DFT results

Q: What does r2SCAN+rVV10 give for Im-3m Na(110) on R-3m RbNdS2(10-14)?
A: The closest atomic contact across the interface is 2.84 Å and the interface dipole potential step ΔV is 0.616 eV.

Q: What does r2SCAN+rVV10 give for Cmcm ZrSi2(010) on Pbcn CaNb2O6(010) (remark: this method failed a lab check: work of separation)?
A: The work of separation W_sep is 2.22 J/m².

Task: estimate the r2SCAN result for Zr2GeTe (No. 194).
Answer: G-modulus 57 GPa and elastic modulus (E) 145 GPa

Task: estimate the r2SCAN+rVV10 with HSE06 band edges result for CdBr2 on BiBrTe.
Answer: conduction band lineup (CdBr2 measured from BiBrTe) 0.971 eV

Task: estimate the r2SCAN+rVV10 result for a MoTe2/MoSi2N4 heterobilayer.
Answer: adhesion energy 18.7 meV Å⁻², vdW gap width 3.61 Å and potential step due to the interface dipole 0.147 eV

Q: What does r2SCAN+rVV10 give for the Sc2C (0001) [P-3m1]/As2Se3 (010) [P21/c] interface (remark: this method failed a lab check: work of separation)?
A: The work of separation W_sep is 2.95 J/m².

Q: What does r2SCAN+rVV10 give for the Sr3P4 (100) [Fdd2]/Ge (100) [Fd-3m] interface, lattice match 2?
A: The closest atomic contact across the interface is 2.38 Å and the interface dipole potential step ΔV is -0.186 eV.

Task: estimate the r2SCAN+rVV10 result for I41/amd Sn(110) on P3121 Te(10-10) (remark: this method failed a lab check: work of separation).
Answer: work of separation W_sep 0.676 J/m²

Task: estimate the r2SCAN+rVV10 result for the TaC (100) [Fm-3m]/CuTe (001) [Pmmn] interface.
Answer: work of separation W_sep 0.873 J/m², closest atomic contact across the interface 3.05 Å and Φ(TaC) − Φ(CuTe) -1.04 eV

Task: estimate the r2SCAN+rVV10 with HSE06 band edges result for P4mm BaTiO3(110) on P42/ncm AuBr(001).
Answer: valence band lineup (BaTiO3 measured from AuBr) -0.914 eV and conduction band lineup (BaTiO3 measured from AuBr) -0.134 eV

Task: estimate the r2SCAN+rVV10 result for the InGaSb2 (100) [P-4m2] [zincblende (110)]/CuInS2 (110) [I-42d] interface.
Answer: work of separation W_sep 0.614 J/m², closest atomic contact across the interface 2.55 Å and interface dipole potential step ΔV -0.354 eV

Task: estimate the r2SCAN+rVV10 result for the LaPd3 (100) [Pm-3m]/Ba2ZnAs2 (010) [Ibam] interface (remark: this method failed a lab check: work of separation).
Answer: work of separation W_sep 1.61 J/m²

Q: What does r2SCAN give for Er3Si5 on Si(001)?
A: The energy per unit interface area is 0.941 J/m².

Task: estimate the r2SCAN+rVV10 result for the CoGa (111) [Pm-3m]/ZrO2 (100) [P42/nmc] interface (remark: this method failed a lab check: work of separation).
Answer: work of separation W_sep 2.07 J/m²

Task: estimate the r2SCAN+rVV10 result for the SrTl (110) [Pm-3m]/SrNb2O6 (010) [P21/c] interface.
Answer: closest atomic contact across the interface 2.47 Å and interface dipole potential step ΔV -0.381 eV

Task: estimate the r2SCAN+rVV10 with HSE06 band edges result for P21/c XeF4(10-2) on P42/mnm SnO2(100).
Answer: valence band lineup (XeF4 measured from SnO2) -0.434 eV and conduction band lineup (XeF4 measured from SnO2) 1.36 eV

Task: estimate the r2SCAN result for a CoIr gate on Al2O3 (remark: a learned potential made the glass; this method failed a lab check: effective work function on HfO₂).
Answer: gate electrode EWF 4.83 eV

Q: What does r2SCAN+rVV10 give for the CsS (101) [Immm]/InAs (110) [F-43m] interface, lattice match 2?
A: The work of separation W_sep is 0.164 J/m², the closest atomic contact across the interface is 3.61 Å and the interface dipole potential step ΔV is -1.61 eV.

Task: estimate the r2SCAN+rVV10 result for the Mg (10-10) [P63/mmc]/Ga2Te5 (101) [I4/m] interface, lattice match 4.
Answer: closest atomic contact across the interface 2.70 Å and interface dipole potential step ΔV -0.806 eV

Q: What does r2SCAN+rVV10 give for Hf (0001)/YOF (0001) (rhombohedral oxyfluoride type)?
A: The interfacial spacing d is 1.21 Å.

Q: What does r2SCAN+rVV10 give for MoTe2 monolayer/Tl (0001)?
A: The energy per unit area to separate the interface into unrelaxed slabs is 0.499 J/m², the height of the monolayer above the substrate surface is 3.15 Å, the contact work function is 3.59 eV and the sheet-induced vacuum level shift is 0.518 eV.

Task: estimate the r2SCAN+rVV10 with HSE06 band edges result for ZrSe3 monolayer/Ag (111) (remark: the sheet didn't stay whole; this method failed a lab check: a barrier's change between two contacts, against spectra).
Answer: electron Schottky barrier 0.320 eV and hole Schottky barrier 0.904 eV

Task: estimate the r2SCAN+rVV10 with HSE06 band edges result for Fm-3m Pd(111) on P-3m1 Ba5Ta4O15(0001) (remark: this method failed a lab check: a barrier's change between two metals on one substrate).
Answer: electron Schottky barrier 0.775 eV and hole Schottky barrier 3.57 eV

Task: estimate the r2SCAN+rVV10 result for the MnPt (001) [P4/mmm]/PtP2 (100) [Pa-3] interface (remark: this method failed a lab check: work of separation).
Answer: work of separation W_sep 2.96 J/m²